Computed values

Crystal  System  Theory  Remark  Internuclear distance of the tantalum-hydrogen bond [Å]  Smallest bond length d(Ta–Ta) [Å]  Longest Ta–Ta bond length [Å]  Surface–adsorbate Ta–C bond length [Å]
clean Ta(110)  surface Ta atom (bonded to H and 10 Ta, and to C of the adsorbate; 0.1 Å above the adsorbate-free surface's top heavy atom; one of 3 alike) beside reacted InMe3 (split into CH3In (on Ta) and 2 × CH3 (on Ta)), surface coverage 0.81 nm⁻²  r2SCAN+rVV10  other products may be lower  2.27  2.81  3.30  2.45